First-principles data

AlMo$_8$ (I4/mmm, tetragonal) by DFT-PBEsol → bulk modulus 253 GPa
Pb$_4$HgSeTe$_4$ (I4/mmm, tetragonal) by WC → volume 31.7 Å³ per atom